- Bi2GaAlO6 (space group P-6m2): SevenNet-0+D3(BJ) (machine-learned potential) Voigt–Reuss–Hill shear modulus 42.59 GPa, aggregate Young's modulus Y (VRH) 117.5 GPa, stiffness matrix element C11 179.7 GPa, stiffness matrix element C12 139.1 GPa, stiffness matrix element C13 150.5 GPa, stiffness matrix element C33 247.3 GPa
- Sn5Si7 (space group P3m1): MACE-MPA-0 (machine-learned potential) wavenumber of the lowest-lying optical phonon at the Brillouin zone centre (negative if imaginary) 34.10 cm⁻¹
- Bi4Se3 (space group R-3m): GGA-PBE (remark: doubtful: the gap is so narrow that the bands may be crossed or inverted) theoretical minimum direct energy gap 0.080 eV
- AlBN2 (space group Pm), +1.2% biaxial strain in the (001) plane: DFT-LDA mean atomic volume 9.2 Å^3/atom
- Ge3C (space group P-4m2), (110) biaxial strain, ε∥ = +2.4%, ε⊥ = 0: GFN1-xTB (tight binding) density of states within about 0.2 eV of the Fermi energy 0.025 states/eV per atom, ΔE vs. the undeformed cell 13.65 meV atom⁻¹, ⟨σ∥⟩ (tension positive) 4.731 GPa
- Ti4AlSi3 (space group Pm), -0.8% (010) biaxial strain: DFT-LDA density of states within about 0.2 eV of the Fermi energy 0.528 states/eV per atom
- ZnSiO3 (space group C2/m), +2% uniaxial strain parallel to [010]: PET-MAD-S 1.6+D3(BJ) (machine-learned potential) ΔE vs. the undeformed cell 3.497 meV atom⁻¹, uniaxial stress (tension positive) 5.904 GPa
- PbSn3O4, ultrathin sheet, uniaxial strain εxx = +2.4%, x ∥ shortest lattice vector: DFT-LDA theoretical band-gap energy 2.36 eV
- Rb2Zr2O5 (space group P4/mmm): GGA-PBEsol Voigt–Reuss–Hill shear modulus 40.38 GPa, aggregate Young's modulus Y (VRH) 105.4 GPa, stiffness matrix element C11 169.3 GPa, stiffness matrix element C12 128.1 GPa, stiffness matrix element C13 46.50 GPa
- Bi4O4SeTe (space group C2/m), ε = +3% along [001], all other strain components zero: GGA-PBE mean nearest-neighbour distance 2.569 Å, smallest first-neighbour distance of oxygen 2.350 Å, maximum distance from O to its first-shell neighbors 2.421 Å
- Pb6PAs3 (space group R-3m): GGA-PBEsol B0 44 GPa
- Zr2Nb3N5 (space group R-3m): GGA-PBE mean atomic volume 11.3 Å^3/atom